DFT results

r2SCAN run on amorphous InGaZnO4, H atom (of a hydroxyl; nearest O at 0.963 and 2.53 Å; its O has In at 2.12 Å (which has 6 O), In at 2.12 Å (6 O)) at an O vacancy holding two H (charge +2; as one H on metal and a hydroxyl; the missing O was bonded to 2 Ga and 1 Zn; nearest metals Ga at 1.8 Å, Ga at 1.9 Å, Zn at 2.5 Å, Zn at 3.9 Å and Ga at 3.9 Å) (remark: such values missed their lab check, which had only other elements; a learned potential made the glass) finished: ²H QCC (C_Q) = 0.311 MHz, EFG tensor asymmetry = 0.07
LAK on r2SCAN geometries run on amorphous 5:1:6 indium-gallium-zinc oxide, H atom (of a hydroxyl; nearest O at 0.971 and 2.18 Å; its O has Zn at 2.05 Å (which has 4 O), In at 2.10 Å (6 O), In at 2.54 Å (6 O)) at interstitial H (charge +1; as a hydroxyl; nearest metals Zn at 2.2 Å, Zn at 2.5 Å, In at 2.6 Å, In at 2.7 Å and Ga at 2.9 Å) (remark: such values missed their lab check, which had only other elements; a learned potential made the glass) finished: ²H QCC (C_Q) = 0.283 MHz, EFG tensor asymmetry = 0.01